Calculated properties

Calculations on acetic acid adsorbed on bare rutile TiO2(110) (molecular adsorption, coverage 0.87 nm⁻²) with rev-vdW-DF2//r2SCAN+rVV10 (remark: depends on the slab's thickness; at best metastable, as a reacted form is lower in r2SCAN+rVV10) yield an Ead (negative values indicate attraction to the surface) of -1.36 eV.

With rev-vdW-DF2, we obtain for dissociation of adsorbed CH3NH into CH3N* and H* on Si-terminated TaSi2(10-12) (remark: this method missed its lab check) a reaction barrier measured from the adsorbed reactant of 1.18 eV.

Calculations on an Ag-on-Si substitution (Ag(Si)) in 3C-SiC (F-43m, cubic) (1×10^20 uncharged defects per cm³, each with 3 unpaired electrons) with HSE06 (partly with r2SCAN force constants) + T-matrix and Boltzmann transport (remark: the same calculation in r2SCAN missed its lab check; leaves out scattering by the defect's spin or reorientation; from a small supercell, whose images affect the defect strongly) yield a ⟨τph-def⁻¹⟩ at 2 THz (IFC perturbation only) of 0.13 ns⁻¹, a ⟨τph-def⁻¹⟩ at 3 THz (IFC perturbation only) of 0.76 ns⁻¹, a ⟨τph-def⁻¹⟩ at 4 THz (IFC perturbation only) of 3.2 ns⁻¹, a ⟨τph-def⁻¹⟩ at 6 THz (IFC perturbation only) of 80 ns⁻¹, a ⟨τph-def⁻¹⟩ at 8 THz (IFC perturbation only) of 120 ns⁻¹ and a ⟨τph-def⁻¹⟩ at 12 THz (IFC perturbation only) of 84 ns⁻¹.

With B3LYP-D4/C-PCM, we obtain for the aqueous cleavage of the Si-N bond of Si(NHSiH3)(OSiH3)(OH)-NHSiH3 (a cluster model of silicon oxynitride) by OH⁻ (3 further explicit waters, etchant at 1 mol/L, associative path) (remark: this method missed its lab check; ωB97M-V's Si-N barriers are far below those from measured etch rates) a Gibbs free energy at 25 °C of the upper point relative to the lower point (points taken from the ωB97M-V barrier) of 53.0 kJ mol⁻¹.

Calculations on an O atom (neighbours Zn at 1.91 Å (which has 3 O), Ga at 1.91 Å (3 O), Zn at 1.92 Å (4 O), Zn at 2.11 Å (4 O); 2.74 Å from the defect) at an O vacancy (charge 0; the missing O was bonded to 1 In, 1 Ga and 1 Zn; nearest metals In at 1.4 Å, Ga at 1.4 Å, Zn at 2.6 Å, Zn at 3.4 Å and Zn at 3.5 Å) in low-density a-InGaZnO4 model with ρ = 5.24 g·cm⁻³ with r²SCAN (remark: such values missed their lab check; a learned potential made the glass) yield a ¹⁷O QCC (C_Q) of -2.01 MHz and a quadrupolar asymmetry parameter ηQ of 0.72.

Calculations on an O atom (bonded to 1 In and 3 Zn; 2.62 Å from the defect) at an O vacancy (charge +2; the missing O was bonded to 2 In and 2 Zn; nearest metals In at 2.1 Å, Zn at 2.6 Å, Zn at 2.6 Å, In at 2.7 Å and Zn at 3.2 Å) in a-InZnO (In:Zn = 1:3) with r²SCAN (remark: not checked against measurements; a learned potential made the glass; includes a lasting rearrangement of the glass; without the cell's charged background, about 0.2 eV higher per unit of positive charge; with the core hole its sign may differ) yield an initial-state chemical shift of the O 1s binding energy from its mean in the defect-free film of 0.26 eV and an O 1s binding energy shift without final-state effects, relative to the same atom in the absence of the defect of 0.09 eV.

Calculations on RuAl (Pm-3m, cubic) (under uniaxial tension along [111], all other stress components relaxed) with r²SCAN (remark: run without spin, though a magnetic state lies lower at the highest stress; past the first instability in r2SCAN) yield a Cauchy stress at 15% tensile strain of 24.3 GPa, a Cauchy stress at 17.5% tensile strain of 24.7 GPa, a Cauchy stress at 20% tensile strain of 24.5 GPa, a Cauchy stress at 22.5% tensile strain of 24.3 GPa, a Cauchy stress at 25% tensile strain of 24.4 GPa and a Cauchy stress at 27.5% tensile strain of 24.3 GPa.

Calculations on an In atom (with a share of the trapped electrons; neighbours O at 2.23, 2.23, 2.23 and 2.25 Å; nearest metal Zn at 2.68 Å; 2.15 Å from the defect) at an O vacancy holding one H (charge -1; as H on metal; the missing O was bonded to 2 In and 2 Zn; nearest metals Zn at 1.5 Å, In at 2.1 Å, In at 2.2 Å, Zn at 2.4 Å and In at 3.4 Å) in amorphous In-Ga-Zn oxide (In:Ga:Zn = 2:1:1) with LAK on r2SCAN geometries (remark: such values missed their lab check, which had only other elements; a learned potential made the glass; it may ionize in a larger cell; metals trap two of the electrons, and in HSE06 such forms are almost never as stable as charge +1) yield a ¹¹⁵In quadrupolar coupling constant C_Q of 327 MHz and a quadrupolar asymmetry parameter ηQ of 0.78.